First-principles data

the reaction H2O* → OH* + H* on Mo(321) precovered with 3.6 N(CH3)2 per nm², 1.11 nm² cell / rev-vdW-DF2 / breaking O-H bond distance at the TS: 1.27 Å / modulus of the imaginary harmonic frequency of the transition structure on a rigid slab: 1343 cm-1 / net adsorbate charge at the transition state from Bader analysis: -0.44 e / zero-point vibrational energy correction to the forward reaction barrier: -0.18 eV